Computed values

| compound | space group | system | method | remark | result |
|---|---|---|---|---|---|
| dissociation of gaseous Zn(OH) into Zn and OH | - | - | r²SCAN-D4//ωB97X-D3(BJ) | not checked against measurements | bond strength (BDE, 0 K) 1.93 eV |
| H interstitial at Si3N4/polar GaN interfaces | - | N-face GaN(000-1)/a-Si3N4 interface 2, 2.5 Å inside the Si3N4, first shell of 1 N for defect charge +1 and 1 Si for -1 | DFT-HSE06 | one site in one model; its depth differs with its charge | total spin magnetic moment (q = -1) 0.00 μ_B; length of the shortest bond formed by the H atom, with Si, charge state -1 1.476 Å; partial charge of the hydrogen atom from intrinsic atomic orbitals, charge state -1 -0.17 e |
| rutile tin(IV) oxide | - | B on the Sn site, B relaxed into a vacancy–B_i-like complex with q = -1, phonon–electron scattering omitted, directional avg. | HSE06 (partly with r²SCAN force constants) + T-matrix and Boltzmann transport | the same calculation in r2SCAN missed its lab check on dopants that give free carriers; the defect's scattering is probably a little low | phonon thermal conductivity at room temperature and a defect density of 1 × 10¹⁷ cm⁻³ 47.7 W m⁻¹ K⁻¹; κph (T = 300 K, n_def = 1 × 10¹⁸ cm⁻³) 47.2 W m⁻¹ K⁻¹; lattice thermal conductivity at room temperature for a defect concentration of 1 × 10¹⁹ cm⁻³ 43.3 W m⁻¹ K⁻¹; lattice contribution to the thermal conductivity at room temperature with 1 × 10²⁰ defects per cm³ 27.5 W m⁻¹ K⁻¹; lattice thermal conductivity at room temperature for a defect concentration of 1 × 10²¹ cm⁻³ 10.8 W m⁻¹ K⁻¹ |
| Al3 Pd2 | #164 | native Al interstitial | PBEsol + defect scattering theory | not checked against measurements | direction-averaged residual resistivity per atomic percent in the dilute limit 4.58 μΩ cm per at.% |
| clean Mo(110) surface | - | MoCl5 adsorbed on a full inhibitor layer of (dimethylamino)trimethylsilane (bound by SiMe3(NMe2) → SiC5H14N* + ½ H2; 2.0 per nm²), in-plane cell area 1.54 nm² | optB88-vdW//r²SCAN+rVV10 | not checked against measurements; the inhibitors move aside, over an unknown barrier | ΔE_ads for the molecularly adsorbed state (negative = stable) -3.14 eV |
| gaseous Nb(NMe2)4⁺ | - | singlet, cation of: tetrakis(dimethylamido)niobium | ωB97X-D3(BJ) | - | Hirshfeld charge of the niobium atom 0.88 e; sum of Hirshfeld atomic charges within each NMe2 ligand 0.03 e |
| gas-phase reaction HfCl2(NH2)2 → HfCl2(NH2) + NH2 | - | - | CCSD(T)//PBE0-D3(BJ) | not checked against measurements | BDE at 298 K 442.5 kJ mol⁻¹ |
| B3 aluminium antimonide | - | P on the Sb site, charge state q = 0 | DFT-PBEsol | - | diagonal element of the isotropic on-site force-constant matrix of P 9.1 eV/Å² |
| amorphous oxide with a metal composition of In:Ga:Zn = 1:1:2 | - | O atom (bonded to 2 Ga and 1 Zn at 1.85 to 2.08 Å), defect-free, melt-quenched sample 6 | DFT-r2SCAN | such values missed their lab check; a learned potential made the glass | ¹⁷O NMR quadrupolar coupling parameter C_Q -4.05 MHz; η (EFG) 0.48 |
| CF3 adsorbed on bare Si(100), with buckled dimers (p(2×2)) | - | coverage 0.85 per nm², intact | r²SCAN+rVV10 | at best metastable, as a reacted form is lower in r2SCAN+rVV10 | deformation energy of the surface 0.39 eV; ΔE_def of the adsorbate 0.20 eV; interaction term of the adsorption energy, with adsorbate and surface in their deformed geometries -3.51 eV; nonlocal correlation contribution to the adsorption energy (dispersion) -0.15 eV; ZPE change on adsorption 0.03 eV; highest-frequency harmonic mode of the adsorbate 1146 cm⁻¹ |
| ZrCl4 adsorbed on amorphous SiO2 with 4.1 OH per nm² | - | coverage 0.69 per nm², intact | ωB97M-V//r²SCAN+rVV10 | the same calculation in r2SCAN+rVV10 missed its lab check; distant slab atoms move, so it may depend on the cell's size; one small patch, and a learned potential made the glass; the surface is metastable, as it has a lower form | Ead (negative values indicate attraction to the surface) -1.40 eV |
| P42/nmc tetragonal HfO2 containing 6.25% lanthanum and 6.25% niobium on the metal sites | - | coherent with the (001) plane of the polar phase at 0% biaxial strain, in its own most stable orientation, one SQS supercell (Hf28La2Nb2O64) | DFT-PBEsol | not checked against measurements; the tetragonal cell is distorted, and is tetragonal only on average | ε∞ (mean) 5.22 |
| monoclinic zirconium(IV) oxide | - | C on the O site, charge +3, spin 1/2, on the O site with 3 Zr at a mean 2.09 Å, about C1 symmetry, nucleus: Zr with 6 O at 2.06 to 2.21 Å and 1 C at 2.33 Å, 2.33 Å from the atom with the most spin | DFT-HSE06 | the isotropic part is numerically unsure by about 3 MHz; the isotropic part lacks core polarization | A(⁹¹Zr) principal value (smallest in magnitude) 5.83 MHz; ⁹¹Zr principal hyperfine coupling constant of intermediate magnitude 14.9 MHz; zirconium-91 principal hyperfine coupling (largest in magnitude) -24.6 MHz |
| ferroelectric o-phase (Pca21) Hf0.5Zr0.5O2 (111) layer between two grounded Ru (0001) contacts | - | abrupt monodomain MFM stack, ordered alloy of 6 cation layers, hcp Ru strained to the ferroelectric, 1/4 additional O per terminal cation at the top electrode, P taken relative to cubic fluorite and pointing toward that electrode | TASK on r²SCAN+rVV10 geometries | the same calculation in HSE06 missed its lab check | electron injection barrier at the electrode from which the polarization points away 2.20 eV; electron barrier height for polarization directed toward the interface 2.34 eV; hole injection barrier at the electrode from which the polarization points away 3.13 eV; EF − EV at the interface that the polarisation points towards 2.99 eV |
| an extra Cu atom in amorphous SrTiO3 | - | charge +2, mean over cells | PBEsol on r²SCAN geometries | not checked against measurements; a learned potential made the glass | overall barrier to travel 10 Å from the most stable position 1.76 eV |
| polar orthorhombic (Pca21) ZrO2 with Sr on 3.12% of the cation sites and Ta on 6.25% of the cation sites | - | unstressed, one Zr29Ta2SrO64 special quasi-random structure, single-domain, long axis labelled 1, positive 3 along the polarization relative to the fluorite parent phase | r²SCAN+rVV10 | not checked against measurements | elastic constant C44 85 GPa; elastic constant C55 87 GPa; elastic constant C66 123 GPa |